RPBE run on H at the Σ5 (310)[001] symmetric tilt grain boundary in fcc Cu, 1.24 solute atoms per nm² (remark: the same calculation in r2SCAN missed its lab check) finished: segregation energy from its most stable site in bulk Cu (negative if bound) (most stable site) = -0.19 eV